DFT results

TASK run on W_In + H near the a-Al2O3/bixbyite-In2O3(001) interface, site in bixbyite In2O3, depth 3.7 Å, origin at interface 1 (remark: one site in one model; shallow levels aren't counted; the passivant doesn't stay bonded at the defect) finished: energetically favoured defect charge with the Fermi level at the VB edge of bixbyite-type In2O3 = 4 e, q_stable (EF = E_CBM of bixbyite In2O3) = 1 e